DFT results

Q: What does PET-OMat-S (machine-learned potential) give for intermetallic CoCu2Al (P4mm)?
A: The energy of formation is -0.2 eV per atom.

Q: What does GGA-PBEsol give for intermetallic TiLi2Al (Fm-3m)?
A: The energy of formation is 0.1 eV per atom.

Q: What does MACE-MPA-0 (machine-learned potential) give for EuPbHfTiO6 (F-43m)?
A: The energy of formation is -3.0 eV per atom.

Task: estimate the PET-MAD-S 1.6 (machine-learned potential) result for NbSiC2 (P3m1).
Answer: energy of formation 0.0 eV per atom

Task: estimate the PET-OMAD-S (machine-learned potential) result for the hafnium tin nitride HfSn5N8 (F-43m).
Answer: energy of formation -0.2 eV per atom

In experiments on NaI (Fm-3m), the formation enthalpy is -288 kJ/mol, or -1.49 eV/atom (298 K).
Q: What does PBE+D3(BJ) give for NaI (sodium iodide) (Cmmm)?
A: The energy of formation is -1.4 eV per atom.

Task: estimate the SevenNet-l3i5 (machine-learned potential) result for the sodium aluminum niobium oxide NaAl2NbO6 (P4mm).
Answer: energy of formation -2.3 eV per atom

Task: estimate the SevenNet-l3i5+D3(BJ) (machine-learned potential) result for Na3AsSe3 (R3c).
Answer: energy of formation -0.8 eV per atom

Q: What does LDA give for Sb2Se2Te (R-3m)?
A: The energy of formation is -0.2 eV per atom.

Q: What does WC give for Al2O2Se (I4/mmm) (remark: doubtful: it includes the strain energy of another functional's geometry)?
A: The energy of formation is -1.9 eV per atom.

Task: estimate the SevenNet-l3i5 (machine-learned potential) result for FeMnCdPb (P4mm).
Answer: energy of formation 0.5 eV per atom

Q: What does GGA-PBE give for CoZn2Al4 (Cmcm)?
A: The energy of formation is -0.2 eV per atom.

Task: estimate the PBE+U result for the gadolinium silver tungsten oxide GdAgW2O8 (C2/m).
Answer: energy of formation -2.4 eV per atom

Q: What does LDA give for the tantalum nickel silicide TaNiSi (F-43m)?
A: The energy of formation is -0.4 eV per atom.

Q: What does SevenNet-0 (machine-learned potential) give for RhIrAl2 (P4/mmm)?
A: The energy of formation is -1.0 eV per atom.

Task: estimate the GGA-PBEsol result for Si5C4Ge (R3m).
Answer: energy of formation 0.0 eV per atom

Q: What does GGA-PBEsol give for CdMgGe2O6 (R3) (remark: doubtful: it includes the strain energy of another functional's geometry)?
A: The energy of formation is -1.8 eV per atom.

Q: What does r2SCAN+rVV10 give for the niobium selenide Nb5Se4 (I4/m) (remark: doubtful: it includes the strain energy of another functional's geometry)?
A: The energy of formation is -0.8 eV per atom.

Q: What does r²SCAN give for TlTiOSe (Pmm2) (remark: doubtful: it includes the strain energy of another functional's geometry)?
A: The energy of formation is -1.5 eV per atom.

Task: estimate the r2SCAN+rVV10 result for the strontium tin titanium oxide Sr2SnTiO6 (P4/mmm) (P4mm starting geometry) (remark: doubtful: it includes the strain energy of another functional's geometry).
Answer: energy of formation -3.1 eV per atom

Task: estimate the GGA-PBEsol result for the magnesium lead oxide Mg3Pb5O8 (Imm2).
Answer: energy of formation -1.6 eV per atom

Task: estimate the GGA-PBE result for the lutetium iron nickel antimonide Lu2Fe9Ni3Sb7 (P-6).
Answer: energy of formation -0.1 eV per atom

Q: What does r²SCAN give for Sc2Si2O7 (P21/m)?
A: The energy of formation is -3.4 eV per atom.

Q: What does GGA-PBEsol give for Ni3PtGeSi3 (Pm)?
A: The energy of formation is -0.6 eV per atom.

Q: What does PET-OMat-S (machine-learned potential) give for intermetallic Mn2Ag4GaPb (R-3m)?
A: The energy of formation is 0.2 eV per atom.

Q: What does AM05 give for the niobium vanadium nitride NbVN2 (P4/mmm) (remark: doubtful: it includes the strain energy of another functional's geometry)?
A: The energy of formation is -1.3 eV per atom.

Task: estimate the MACE-MPA-0 (machine-learned potential) result for the niobium iron boride NbFeB (P-62m).
Answer: energy of formation -0.6 eV per atom

Q: What does GGA-PBEsol give for ScTaO4 (scandium tantalate) (Cmc2_1)?
A: The energy of formation is -3.1 eV per atom.

Q: What does MACE-MPA-0 (machine-learned potential) give for intermetallic La2Ni2Ga3Al (Amm2)?
A: The energy of formation is -0.6 eV per atom.

Experiment gives GeSb2Te4 (R-3m) a formation enthalpy of -79.14 kJ/mol (layered tetradymite-like, 298 K, silver-saturated, extrapolated from 455-505 K, EMF of galvanic cells).
Task: estimate the GGA-PBEsol result for trigonal GST124.
Answer: energy of formation 0.0 eV per atom

Q: What does GGA-PBEsol give for intermetallic TiFe2Co2Ni7 (P-4m2)?
A: The energy of formation is -0.2 eV per atom.

Q: What does GGA-PBEsol give for the lithium gallium hydride Li4GaH4 (I4/m)?
A: The energy of formation is -0.2 eV per atom.